DFT results

formula, system, method, remark, result
nonpolar orthorhombic Pbcn HfO2 co-doped with 3.12% Al on the cation sublattice and 1.56% H on the anion sublattice, "fully relaxed, single Hf31AlO63H SQS", DFT-LDA, not checked against measurements, theoretical band gap Eg (counting any defect levels) 4.53 eV
Sc-doped tetragonal (P42/nmc) ZrO2 with Sc on 12.5% of cation sites and compensating vacancies on 3.12% of O sites, "lattice-matched to the polar phase's (111) plane under +2% biaxial strain, own minimum-energy orientation, cation disorder from a single Zr28Sc4O62 SQS", HSE06 on r2SCAN+rVV10 geometries, "not checked against measurements; the tetragonal cell is distorted, and is tetragonal only on average", theoretical band gap Eg (counting any defect levels) 5.55 eV
Sc-doped tetragonal (P42/nmc) HfO2 with Sc on 6.25% of cation sites and compensating vacancies on 1.56% of O sites, "lattice-matched to the polar phase's (111) plane under +3% biaxial strain, own minimum-energy orientation, cation disorder from a single Hf30Sc2O63 SQS", HSE06 on r2SCAN+rVV10 geometries, "not checked against measurements; the tetragonal cell is distorted, and is tetragonal only on average", theoretical band gap Eg (counting any defect levels) 5.59 eV
"lanthanum-doped ZrO2 in the polar Pca2_1 phase, La on 6.25% of cation sites with compensating V_O on 1.56% of O sites", "(001) thin film, -2% epitaxial strain, one Zr30La2O63 SQS supercell, lowest unconstrained path found for ferroelectric switching of 32 f.u.", HSE06 on r2SCAN+rVV10 geometries, -, theoretical band gap Eg (at the transition state) 5.12 eV
"monoclinic ZrO2, space group P21/c, doped with strontium (6.25% of cation sites) and containing 3.12% compensating oxygen vacancies", "lattice-matched to the polar phase's (001) plane under +2% biaxial strain, own minimum-energy orientation, cation disorder from a single Zr30Sr2O62 SQS", DFT-LDA, not checked against measurements; the monoclinic phase is strongly distorted, theoretical band gap Eg (counting any defect levels) 3.36 eV
Mn-substituted wurtzite ZnO (8.33% cation-site substitution), "0 GPa, one Zn44Mn4O48 quasirandom supercell, lowest of the unconstrained ferroelectric switching paths found, 48 formula units", r2SCAN+rVV10, "a structure has almost no gap, so the k-mesh may be too coarse", theoretical band gap Eg (at the transition state) 0.07 eV
"beryllium-doped Hf0.5Zr0.5O2 in the polar Pca2_1 phase, Be on 3.12% of cation sites with compensating V_O on 1.56% of O sites", "(111) film, 0% biaxial strain, Zr16Hf15BeO63 SQS cell, homogeneous polarization switching via Pbcm with O crossing the cation planes", HSE06 on r2SCAN+rVV10 geometries, -, theoretical band gap Eg (at the transition state) 5.14 eV
"tetragonal ZrO2 in P42/nmc with Mg at 3.12% of the cation sites, compensating O vacancies at 1.56% and non-compensating O vacancies at 1.56% of the O sites", "fully relaxed, single Zr31MgO62 SQS", GGA-PBEsol, not checked against measurements, theoretical band gap Eg (counting any defect levels) 1.04 eV